DFT results

Crystal & Space group & Method & Density of states within about 0.2 eV of the Fermi energy [states/eV per atom] \\
\hline
CdCu4S4Se & R3m & r2SCAN & 0.783 \\